DFT results

thorium monosilicide (010) (space group Pnma); r²SCAN+rVV10; surface energy γ 1.4 J/m²
Ta3Hf2Cd4Mg4La3O24 (001) (space group P1); r2SCAN; surface energy γ 1.3 J/m²
ZnKP (0001) (space group P6_3/mmc); r2SCAN (remark: may be polar); surface energy γ 0.9 J/m²
W3TaB4 (112) (space group Cm); r2SCAN; surface energy γ 2.7 J/m²
BaPd4AlSi2 (space group P4/mmm), (001) surface, another cut; r2SCAN; surface energy γ 0.9 J/m²
PtThSi (105) (space group I4_1md); r2SCAN; surface energy γ 1.6 J/m²
Ga4Au3Ba (100) (space group P4/mmm); r2SCAN; surface energy γ 0.8 J/m²
NaMgAl13Te20 (space group P1), (01-1) surface; r²SCAN+rVV10; surface energy γ 0.3 J/m²
HgCd2 (space group P-3m1), (11-22) surface; r²SCAN+rVV10 (remark: perhaps lowered by a distortion); surface energy γ 0.6 J/m²
Mg2LiAsI2 (0001) (space group P-3m1); r²SCAN+rVV10; surface energy γ 0.3 J/m²
Zn2CuNi2Si (102) (space group P4/mmm), non-spin-polarized; r2SCAN; surface energy γ 1.6 J/m²
SnMgAg2O4 (22-1) (space group C2/c); r²SCAN+rVV10; surface energy γ 1.2 J/m²